DFT results

With r2SCAN meta-GGA, we obtain for a Ga atom (bonded to 4 O; 3.63 Å from the defect) at an O vacancy (charge 0; the missing O was bonded to 1 In and 2 Ga; nearest metals Ga at 1.7 Å, In at 1.9 Å, Ga at 2.4 Å, In at 3.3 Å and Ga at 3.4 Å) in a-InGaZnO₄ obtained at a quenching rate of 3 K ps⁻¹ (remark: not checked against measurements; a learned potential made the glass; with the core hole its sign may differ) an initial-state contribution to the Ga 1s binding energy shift from the average over Ga atoms in the defect-free film of 0.20 eV and a Ga 1s BE shift (initial state only, same atom, defective minus pristine) of -0.21 eV.
Calculations on a Ga atom (bonded to 5 O; to 4 O without the defect; 3.31 Å from the defect) at an O vacancy (charge +2; the missing O was bonded to 1 In, 1 Ga and 1 Zn; nearest metals Zn at 2.4 Å, In at 2.5 Å, Ga at 2.8 Å, Zn at 3.1 Å and Zn at 3.3 Å) in amorphous oxide with a metal composition of In:Ga:Zn = 1:3:2 with r2SCAN meta-GGA (remark: not checked against measurements; a learned potential made the glass; without the cell's charged background, about 0.2 eV higher per unit of positive charge; with the core hole its sign may differ) yield an initial-state contribution to the Ga 1s binding energy shift from the average over Ga atoms in the defect-free film of 0.27 eV and a Ga 1s BE shift (initial state only, same atom, defective minus pristine) of 0.11 eV.